{"formula": "MgZnO2 (Pmc21) with 12.5% of the Zn sites occupied by Ga (2.6×10²¹ cm⁻³)", "case": "ordered alloy phase, periodic dopants in the neutral charge state, undoped r2SCAN lattice vectors, spin-orbit effects omitted", "xc": "HSE06 on r2SCAN geometries", "remark": "this method missed its lab check", "rise of the absorption edge (undoped host with as many electrons in rigid bands) [eV]": 1.617, "optical effective mass (undoped host with as many electrons in rigid bands) [m_e]": 0.575, "unscreened plasma energy (undoped host with as many electrons in rigid bands) [eV]": 2.52}
{"formula": "wurtzite CdSe (P63mc) with Ga on 2.78% of the Cd sites (4.9×10²⁰ cm⁻³)", "case": "periodic array of neutral dopants, at the undoped r2SCAN+rVV10 lattice, no spin-orbit coupling", "xc": "LAK on r2SCAN geometries", "remark": "the same calculation in HSE06 missed its lab check", "rise of the absorption edge (undoped host with as many electrons in rigid bands) [eV]": 1.159, "optical effective mass (undoped host with as many electrons in rigid bands) [m_e]": 0.337, "unscreened plasma energy (undoped host with as many electrons in rigid bands) [eV]": 1.41}
{"formula": "InAs (F-43m) with 6.25% of the In atoms replaced by Hg (1.1×10²¹ cm⁻³)", "case": "periodically repeated neutral impurity, at the pure host's r2SCAN+rVV10 lattice constants, SOC not included", "xc": "HSE06 on r2SCAN geometries", "remark": "this method missed its lab check", "rise of the absorption edge [eV]": 0.447, "optical effective mass of the holes [m_e]": 0.466, "unscreened plasma energy [eV]": 1.81}
{"formula": "Zn2SnO4 (P4122) with Sb on 12.5% of the Sn sites (1.5×10²¹ cm⁻³)", "case": "periodic array of neutral dopants, at the undoped r2SCAN lattice, no spin-orbit coupling", "xc": "TASK on r2SCAN geometries", "remark": "the same calculation in HSE06 missed its lab check", "rise of the absorption edge (undoped host with as many electrons in rigid bands) [eV]": 1.284, "optical effective mass (undoped host with as many electrons in rigid bands) [m_e]": 0.487, "unscreened plasma energy (undoped host with as many electrons in rigid bands) [eV]": 2.09}
{"formula": "CdTe (F-43m) with Li on 3.12% of the Cd sites (4.5×10²⁰ cm⁻³)", "case": "periodic array of neutral dopants, at the undoped r2SCAN+rVV10 lattice, no spin-orbit coupling", "xc": "TASK on r2SCAN geometries", "remark": "the same calculation in HSE06 missed its lab check", "rise of the absorption edge [eV]": 0.302, "optical effective mass of the holes [m_e]": 0.641, "unscreened plasma energy [eV]": 0.985}
{"formula": "GaAlAs2 (P-4m2) with Mg on 6.25% of the Al sites (6.8×10²⁰ cm⁻³)", "case": "ordered alloy, periodic array of neutral dopants, at the undoped r2SCAN lattice, no spin-orbit coupling", "xc": "LAK on r2SCAN geometries", "remark": "the same calculation in HSE06 missed its lab check", "rise of the absorption edge (undoped host with as many holes in rigid bands) [eV]": 0.220, "optical effective mass (undoped host with as many holes in rigid bands) [m_e]": 0.498, "unscreened plasma energy (undoped host with as many holes in rigid bands) [eV]": 1.38}
{"formula": "InSb (F-43m) with S on 3.12% of the Sb sites (4.5×10²⁰ cm⁻³)", "case": "periodic array of neutral dopants, at the undoped r2SCAN+rVV10 lattice, no spin-orbit coupling", "xc": "LAK on r2SCAN geometries", "remark": "the same calculation in HSE06 missed its lab check; the sampled k-points may miss some valleys", "rise of the absorption edge (undoped host with as many electrons in jellium) [eV]": 0.930, "optical effective mass (undoped host with as many electrons in jellium) [m_e]": 0.185, "unscreened plasma energy (undoped host with as many electrons in jellium) [eV]": 1.83}
{"formula": "InP (F-43m) with Hg on 1.56% of the In sites (3.1×10²⁰ cm⁻³)", "case": "periodic array of neutral dopants, at the undoped r2SCAN+rVV10 lattice, no spin-orbit coupling", "xc": "TASK on r2SCAN geometries", "remark": "the same calculation in HSE06 missed its lab check", "rise of the absorption edge (undoped host with as many holes in rigid bands) [eV]": 0.213, "optical effective mass (undoped host with as many holes in rigid bands) [m_e]": 0.487, "unscreened plasma energy (undoped host with as many holes in rigid bands) [eV]": 0.932}
{"formula": "ZnTe (F-43m) with 6.25% of the Te atoms replaced by P (1.1×10²¹ cm⁻³)", "case": "periodically repeated neutral impurity, at the pure host's r2SCAN+rVV10 lattice constants, SOC not included", "xc": "LAK on r2SCAN geometries", "remark": "the same calculation in HSE06 missed its lab check", "rise of the absorption edge [eV]": 0.385, "optical effective mass of the holes [m_e]": 0.564, "unscreened plasma energy [eV]": 1.65}
{"formula": "Cl-doped rutile GeO2 (P42/mnm) with 1.04% of the O sites substituted (7.5×10²⁰ cm⁻³)", "case": "neutral dopants on a regular lattice, r2SCAN cell of the dopant-free crystal, SOC off", "xc": "LAK on r2SCAN geometries", "remark": "the same calculation in HSE06 missed its lab check", "rise of the absorption edge (undoped host with as many electrons in rigid bands) [eV]": 1.024, "optical effective mass (undoped host with as many electrons in rigid bands) [m_e]": 0.415, "unscreened plasma energy (undoped host with as many electrons in rigid bands) [eV]": 1.57}
{"formula": "GaSb (F-43m) with 6.25% of the Ga atoms replaced by Cd (1.1×10²¹ cm⁻³)", "case": "periodically repeated neutral impurity, at the pure host's r2SCAN+rVV10 lattice constants, SOC not included", "xc": "LAK on r2SCAN geometries", "remark": "the same calculation in HSE06 missed its lab check", "rise of the absorption edge (undoped host with as many holes in rigid bands) [eV]": 0.706, "optical effective mass (undoped host with as many holes in rigid bands) [m_e]": 0.354, "unscreened plasma energy (undoped host with as many holes in rigid bands) [eV]": 2.07}
{"formula": "wurtzite CdS (P63mc) with In on 2.78% of the Cd sites (5.5×10²⁰ cm⁻³)", "case": "periodic array of neutral dopants, at the undoped r2SCAN+rVV10 lattice, no spin-orbit coupling", "xc": "TASK on r2SCAN geometries", "remark": "the same calculation in HSE06 missed its lab check", "rise of the absorption edge (undoped host with as many electrons in rigid bands) [eV]": 0.967, "optical effective mass (undoped host with as many electrons in rigid bands) [m_e]": 0.396, "unscreened plasma energy (undoped host with as many electrons in rigid bands) [eV]": 1.39}